Calculated properties

At the r2SCAN level, a ruthenium dopant on a gallium site in In3GaP4 (Pm) (sublattice concentration 1/4) shows a total magnetic moment per cell of 0.926 μ_B and a highest spin moment of any atom of 0.386 μ_B. According to r2SCAN+rVV10, a manganese dopant on a silicon site in Zn2SiO4-V (sublattice concentration 1/4) has a total magnetic moment per cell of 3 μ_B and a highest spin moment of any atom of 2.468 μ_B. At the PBEsol level, a substitutional iridium impurity (site 2 of 2) in 4H-Ge (sublattice concentration 1/32) (remark: doubtful) shows a total magnetic moment per cell of 0.284 μ_B and a highest spin moment of any atom of 0.046 μ_B. According to PBEsol, a hafnium dopant on a scandium site in ScMnAsO (P4/nmm) (sublattice concentration 1/8) (remark: doubtful) has a total magnetic moment per cell of 12.02 μ_B. At the WC level, a neutral native cobalt interstitial in BaCoS2O8 (C2/m) (cell size N_atoms = 36) shows a total magnetic moment per cell of 9.999 μ_B and a highest spin moment of any atom of 2.285 μ_B. According to LAK, a neutral Sc interstitial in AcScTeO6 (P312) (27-atom cell) (remark: doubtful: the run may have ended in a false, metastable or unconverged electronic or spin state) has a total magnetic moment per cell of 0.000 μ_B and a highest spin moment of any atom of 0.000 μ_B. At the LDA level, a phosphorus dopant on a sulfur site in KHS (Cmcm) (sublattice concentration 1/8) shows a total magnetic moment per cell of 1 μ_B and a highest spin moment of any atom of 0.716 μ_B. According to r2SCAN+D3(BJ), a neutral vacancy on the bromine sublattice in YHBrI (P-6m2) (cell size N_atoms = 32) has a total magnetic moment per cell of 1.002 μ_B and a highest spin moment of any atom of 0.143 μ_B. At the r2SCAN level, a manganese dopant on a rhodium site in Sr3YRhO6 (R-3c) (sublattice concentration 1/4) shows a total magnetic moment per cell of 4 μ_B and a highest spin moment of any atom of 3.424 μ_B. According to r2SCAN, a titanium dopant on an iron site in Cs4KLiFe2F12 (R-3m) (sublattice concentration 1/4) (remark: doubtful: the moment doesn't fit the electron count, so bands are partly filled on this k-mesh) has a total magnetic moment per cell of 14.96 μ_B and a highest spin moment of any atom of 4.115 μ_B. According to r2SCAN+rVV10, a neutral vacancy on the iron sublattice (site 2 of 2) in KFeSSe (P2) (cell size N_atoms = 48) has a total magnetic moment per cell of 4 μ_B and a highest spin moment of any atom of 3.380 μ_B. At the HLE17 level, a neutral At vacancy (site 1 of 4) in CdAt3 (C2) (32-atom cell) shows a total magnetic moment per cell of 1.011 μ_B and a highest spin moment of any atom of 0.115 μ_B. At the r2SCAN level, a neutral vacancy on the fluorine sublattice in Ba2F2BrI (P4mm) (cell size N_atoms = 24) shows a total magnetic moment per cell of 1 μ_B and a highest spin moment of any atom of 0.042 μ_B. According to r2SCAN, a tin dopant on an antimony site in a sheet of BiSbSeTe2 (sublattice concentration 1/7) has a total magnetic moment per cell of 1 μ_B and a highest spin moment of any atom of 0.158 μ_B. At the PBEsol level, a neutral vacancy on the tantalum sublattice (next to 1 Ni and 3 Ru) in Ta2RuNiSi2 (R3m) (cell size N_atoms = 24) (remark: doubtful: the moment doesn't fit the electron count, so bands are partly filled on this k-mesh) shows a total magnetic moment per cell of 0.765 μ_B and a highest spin moment of any atom of 0.117 μ_B. According to r2SCAN+rVV10, a lutetium dopant on a bismuth site in R-phase BiFeO3 (sublattice concentration 1/8) has a total magnetic moment per cell of 0.000 μ_B and a highest spin moment of any atom of 3.900 μ_B. At the r2SCAN-L level, a germanium dopant on a phosphorus site (site 2 of 2) in Cu3P2O8 (R3) (sublattice concentration 1/4) (remark: not the ground state) shows a total magnetic moment per cell of 3 μ_B and a highest spin moment of any atom of 0.618 μ_B. According to r2SCAN, a manganese dopant on an indium site (6-fold site) in brownmillerite Sr2In2O5 (Ima2) (sublattice concentration 1/8) has a total magnetic moment per cell of 4 μ_B and a highest spin moment of any atom of 3.414 μ_B. According to r2SCAN, P substituting for Te in FrRb3Te2 (P-4m2) (1 in 8) has a total magnetic moment per cell of 1 μ_B. At the LDA level, a neutral vacancy on the manganese sublattice in Mn2SnF6 (P-31m) (cell size N_atoms = 27) shows a total magnetic moment per cell of 25 μ_B and a highest spin moment of any atom of 4.852 μ_B. According to PBEsol, Ti substituting for Cu in CuBS2 (I-42d) (1 in 10) has a total magnetic moment per cell of 2.926 μ_B and a highest spin moment of any atom of 1.434 μ_B. According to PBEsol, a neutral vacancy on the lanthanum sublattice in CsLaCdTe3 (Cmcm) (cell size N_atoms = 36) has a total magnetic moment per cell of 0.988 μ_B and a highest spin moment of any atom of 0.122 μ_B. According to HISS, a lutetium dopant on an yttrium site in YMn2PN (Cmcm) (sublattice concentration 1/6) has a total magnetic moment per cell of 37.46 μ_B and a highest spin moment of any atom of 2.859 μ_B. According to PBEsol, the neutral fluorine interstitial in MoO3 (Pnna) (cell size N_atoms = 32) (remark: doubtful) has a total magnetic moment per cell of 0.323 μ_B and a highest spin moment of any atom of 0.037 μ_B.